Computed values

- LuPd2Ge in Pnma: RPBE (remark: −0.37 eV and −0.50 eV on other faces) DFT (RPBE) adsorption energy for H* -0.27 eV
- Zr3O(11-23) in R-3c: RPBE DFT (RPBE) adsorption energy for H* -1.17 eV
- Zr6N in P-31m: RPBE (remark: −1.09 eV and −1.00 eV on other faces) DFT (RPBE) adsorption energy for H* -0.845 eV
- W2Ni3Si in P63/mmc, (11-20) surface: RPBE DFT (RPBE) adsorption energy for H* -0.63 eV
- TmWC2(102) in Pnma, slab: large: RPBE DFT (RPBE) adsorption energy for H* -0.58 eV
- Mn2CoGe in Imm2, (112) surface: RPBE (remark: relaxed again into space group I-4m2) DFT (RPBE) adsorption energy for H* -0.67 eV, DFT (RPBE) adsorption energy for N* -0.68 eV, difference in energy of adsorption (H minus N) at the GGA-RPBE level 0.00 eV
- Ti4Ni4Si7 in I4/mmm, (312) surface: RPBE DFT (RPBE) adsorption energy for H* -0.62 eV
- Mn6Co5Ge(0001) in P3m1, slab: large: RPBE DFT (RPBE) adsorption energy for H* -0.46 eV, OH adsorption energy using the revised PBE functional of Hammer, Hansen and Nørskov -0.73 eV, difference in adsorption energy (H minus OH) calculated with the RPBE functional 0.27 eV
- Pd4AlSi in Pmc2_1, slab: large: RPBE (remark: −0.04 eV on another face) DFT (RPBE) adsorption energy for H* -0.40 eV
- Ac2TlIn in Fm-3m, (110) surface: RPBE DFT (RPBE) adsorption energy for H* -0.438 eV, CO adsorption energy using the revised PBE functional of Hammer, Hansen and Nørskov -1.03 eV, difference in adsorption energy (H minus CO) calculated with the RPBE functional 0.60 eV
- MgPd14Pt(101) in P4/mmm: RPBE DFT (RPBE) adsorption energy for H* -0.49 eV, DFT (RPBE) adsorption energy for O* 1.02 eV, difference in energy of adsorption (H minus O) at the GGA-RPBE level -1.52 eV
- G-phase Ti6Ni7Al16(111): RPBE DFT (RPBE) adsorption energy for H* -1.245 eV